Al1 In1 N3 Sc1 in P3m1, neutral Sc on the In site (site 1 of 2), supercell of 36 atoms / DFT-HSE06 / computed widest band gap in the vicinity of the Fermi level: 2.561 eV / computed energy gap between occupied and unoccupied states: 2.561 eV